Computed values

1. tetragonal AlCo2Nb in P4/mmm, #123: MACE-MPA-0 (machine-learned potential) lowest optical phonon at the zone centre (negative if imaginary) 129.0 cm⁻¹
2. AlScGaN3 in I4mm, Zn substituting for Ga, 1 in 5: PET-MAD-S 1.6 (machine-learned potential) substitution energy 1.20 eV
3. trigonal PdSeTe in P3m1, #156: r²SCAN calculated band gap 0.00 eV
4. monoclinic Li2N8Pd2PtS in C2/m, #12: r²SCAN energy of formation 0.75 eV/atom
5. Sc2AlInN4 in Pmm2, C substituting for N (site 2 of 4), 1 in 16: LDA (remark: doubtful: the cells may differ in a second way, such as a distortion that only some of them made, so their differences needn't come from the stated change) substitution energy 4.26 eV
6. monoclinic germania (GeO2) in C2/m, #12, (001) slab, 12.8 Å slab: r²SCAN+D3(BJ) (remark: doubtful: it includes the strain energy of another functional's geometry) surface energy 0.74 J/m2
7. cubic F6KNaNi in F-43m, #216: r²SCAN mean electron mass 2.13 m_e
8. monoclinic Ga4Ni3 in C2/m, #12: PET-OMat-S (machine-learned potential) (remark: without LO-TO splitting) top optical phonon 272 cm-1
9. monoclinic S3SeSn2 in Pm, #6: LDA (remark: doubtful: it includes the strain energy of another functional's geometry) energy of formation -0.46 eV/atom
10. Zr2S3Se, sheet: GGA-PBEsol hole mass (harmonic mean over directions) 0.207 m_e
11. orthorhombic HfS4Sn in Imma, #74: PET-OMat-S (machine-learned potential) shear modulus (Hill average) 24.40 GPa, Young's modulus (Hill average) 60.14 GPa
12. tetragonal GeHfO8SiTi in I-4m2, #119: GGA-PBE density 5.774 g/cm³, mean distance to the nearest neighbour 1.758 Å, lattice constant a 6.520 Å, lattice constant c 6.156 Å, mean distance from Si to its 4 nearest neighbours 1.637 Å, mean distance from Ge to its 4 nearest neighbours 1.762 Å